First-principles data

Formula  System  Functional  Core-level Ir 4f7/2 binding energy (from the Fermi level, calibrated to one measured line) [eV]  Core-level Ir 4f7/2 binding-energy shift (relative to the substrate's own line) [eV]
(2×2)-O_fcc/Ir(111) at θ_O = 0.25  surface Ir atom (bonded to 9 Ir, and to O of the adsorbate; 1.2 Å below the adsorbate-free surface's top heavy atom) beside adsorbed atomic O, coverage 0.98 per nm²  RPBE ΔSCF on r2SCAN+rVV10 geometries  60.49  -0.32